Within RPBE//rev-vdW-DF2, scission of Al(C2H5)F* into Al(C2H5)* and F* on γ-TiAl(110) terminated by Al is found to have an activation barrier from the adsorbed reactant of 0.31 eV.
the reaction Al(C2H5)3F* → Al(C2H5)2F* + C2H5* on Al-terminated Al3Ta(110) was studied in r2SCAN+rVV10//rev-vdW-DF2 (remark: the same calculation in rev-vdW-DF2 missed its lab check), where its activation barrier from the adsorbed reactant equals 0.60 eV.
Within r2SCAN+rVV10//rev-vdW-DF2, the decomposition of surface-bound CH3 to surface-bound CH2 and hydrogen adatom on Ru(10-15) (remark: the same calculation in rev-vdW-DF2 missed its lab check) is found to have an activation barrier from the adsorbed reactant of 0.57 eV.
Within RPBE//rev-vdW-DF2, the reaction IrO(CH2CHCH2)* → IrO* + CH2CHCH2* on Ir(111) is found to have an activation barrier from the adsorbed reactant of 0.45 eV.
Within optB88-vdW//rev-vdW-DF2, MoOBr3* dissociation to MoBr3* and O* on the Mo/N termination of β-Mo2N(001) (remark: the same calculation in rev-vdW-DF2 missed its lab check; a much lower path may exist; a reactant or product has no intact minimum) is found to have an activation barrier from the adsorbed reactant of 1.33 eV.
the reaction SiClI* → SiCl* + I* on Si-terminated C54-TiSi2(111) was studied in rev-vdW-DF2 (remark: this method missed its lab check), where its activation barrier from the adsorbed reactant equals 0.43 eV.
SiH3SiH2SiH2(ads) → SiH3SiH2(ads) + SiH2(ads) on CoSi2(111) with Si termination was studied in optB88-vdW//rev-vdW-DF2 (remark: the same calculation in rev-vdW-DF2 missed its lab check; a pose with a barely broken bond is lower), where its activation barrier from the adsorbed reactant equals 0.29 eV.
SiH2OC(CH3)(CHC(CH3)(O))(a) fragmentation to acac(a) + SiH2(a) on (011)-oriented IrSi with a terminating layer of Si (axes chosen so that b < a < c) (acac: acetylacetonate) was studied in r2SCAN+rVV10//rev-vdW-DF2 (remark: the same calculation in rev-vdW-DF2 missed its lab check; the saddle is mainly another motion than the bond's breaking), where its activation barrier from the adsorbed reactant equals 1.31 eV.
the loss of one Cl atom from adsorbed MoO2Cl2 to the Mo(321) surface, leaving MoO2Cl* and Cl*, at an oxygen precoverage of 10.8 atoms per nm² (1.11 nm² of surface per periodic cell) was studied in optB88-vdW//rev-vdW-DF2 (remark: the same calculation in rev-vdW-DF2 missed its lab check on clean surfaces' barriers; the layer rearranges into a higher form than its reference, and a lower one may exist; an adsorbed state may be short-lived; further bonds break past the saddle), where its activation barrier from the adsorbed reactant equals 0.18 eV.
on Cu(111), the step Cu(cyclo-CH2CH2CHCHCH2CHCHCH)(a) → Cu(a) + cyclo-CH2CH2CHCHCH2CHCHCH(a) was studied in optB88-vdW//rev-vdW-DF2 (remark: the same calculation in rev-vdW-DF2 missed its lab check; DFT didn't follow the whole path), where its activation barrier from the adsorbed reactant equals 0.76 eV.
Within optB88-vdW//rev-vdW-DF2, the reaction Co(tmeda)Cl* → CoCl* + tmeda* on Al/Co-terminated CoAl(110) (tmeda: tetramethylethylenediamine) (remark: the same calculation in rev-vdW-DF2 missed its lab check; only an estimate, as no saddle converged) is found to have an activation barrier from the adsorbed reactant of 0.63 eV.
Within r2SCAN+rVV10//rev-vdW-DF2, splitting of chemisorbed or physisorbed CHCC into CH* + C2* on aluminum-terminated θ-CuAl2(001) (remark: the same calculation in rev-vdW-DF2 missed its lab check; the surface itself rearranges) is found to have an activation barrier from the adsorbed reactant of 1.26 eV.
the reaction Ru(Me-amd)* → Ru* + Me-amd* on Ru/Si-terminated CsCl-type RuSi(110) (Me-amd: N,N'-dimethylacetamidinate) was studied in RPBE//rev-vdW-DF2, where its activation barrier from the adsorbed reactant equals 0.99 eV.
Within RPBE//rev-vdW-DF2, the dissociation of adsorbed CH3CH into adsorbed CH2CH and H on the Al/Sc-terminated Al3Sc(111) surface is found to have an activation barrier from the adsorbed reactant of 1.17 eV.
the decomposition of surface-bound CH2C(C)NCHC to surface-bound CHC(C)NCHC and hydrogen adatom on Ni(111) was studied in rev-vdW-DF2 (remark: this method missed its lab check), where its activation barrier from the adsorbed reactant equals 0.65 eV.
the isomerization of cyclic C5* to CCCCC* over Rh(111) (ring-C5: a ring of bare carbon atoms) was studied in optB88-vdW//rev-vdW-DF2 (remark: the same calculation in rev-vdW-DF2 missed its lab check), where its activation barrier from the adsorbed reactant equals 0.25 eV.